DFT results

| Crystal | Symmetry | System | observed | Theory | Remark | Result |
|---|---|---|---|---|---|---|
| orthorhombic AlGaInAs3 | Imm2, no. 44 | - | - | GGA-PBEsol | - | lowest optical phonon at the zone centre (negative if imaginary) 56.10 cm⁻¹ |
| InScNP | R3m | (11-20) surface, 5.6 Å film | - | GGA-PBEsol | - | surface energy 0.80 J/m2 |
| triclinic Ga3Al3PN5 | P1, no. 1 | - | - | r²SCAN | doubtful: it includes the strain energy of another functional's geometry | energy of formation -0.86 eV/atom |
| monoclinic In2GeSiO7 | Cm, no. 8 | neutral V(O) center (site 4 of 5), pure-element reservoirs, 33-atom supercell | - | LDA | doubtful: it includes the strain energy of another functional's geometry | defect formation energy 5.60 eV |
| tetragonal Ti2CN | P4/mmm, no. 123 | at a (001) biaxial strain of +1% | - | GGA-PBEsol | - | lattice constant a 3.033 Å; lattice constant c 4.234 Å |
| rhombohedral GaInS2 | R3m, no. 160 | freestanding sheet, 1L | - | PBE0@PBE | doubtful | ionization energy 7.42 eV |
| Au2InGa2 | P63/mmc | (0001) surface, 12.8 Å film | - | r²SCAN | - | calculated band gap 0.00 eV |
| Zr4C3N | Pm-3m | - | - | GGA-PBEsol | - | volume 12.5 Å³/atom |
| monoclinic La2O3 (lanthana) | C2/m, no. 12 | Ba(La) center, 16.7% Ba doping, -4.5% biaxial strain in the (11-20) plane | undoped La2O3 (P-3m1): band gap 6.0 eV (approximate) | GGA-PBEsol | - | calculated widest gap near the Fermi level 3.193 eV; calculated gap between filled and empty levels 0.273 eV |
| infinite-layer CuCaO2 | - | Sr(Ca) center, 1 in every 8 substituted | - | SCAN | doubtful: it includes the strain energy of another functional's geometry | substitution energy 0.40 eV |
| cubic Ge5C3 | P-43m, no. 215 | - | - | LDA | - | longitudinal speed of sound in a polycrystal 7.031 km/s; transverse speed of sound in a polycrystal 4.347 km/s; elastic Debye temperature 596.3 K |
| trigonal Zn3Hg3Se3TeS2 | P31m, no. 157 | - | - | r2SCAN+D3(BJ) | - | hole mass (harmonic mean over directions) 0.150 m_e; shear modulus (Hill average) 20.01 GPa; Young's modulus (Hill average) 53.89 GPa; highest zone-centre vibration of the computed cell 279.7 cm⁻¹; energy of mixing from HgZnSeTe and HgZnSeS in the P3m1 structure -7.426 meV/atom; Poisson's ratio (Hill average) 0.347 |
| Al3GaAs4 | Pm-3m | - | - | GGA-PBE | doubtful | energy of mixing from AlAs and GaAs in the Fm-3m structure 2.893 meV/atom |
| rhombohedral Al4Ga3InO12 | R3, no. 146 | - | - | GGA-PBEsol | - | energy of formation -2.46 eV/atom |
| rhombohedral Pb15SbS16 | R3m, no. 160 | - | - | GGA-PBEsol | - | lattice constant a 16.66 Å; lattice constant c 10.21 Å |
| TaNbN2 | Imm2 | (010) surface, 5.7 Å film | - | GGA-PBE | - | surface energy 3.12 J/m2 |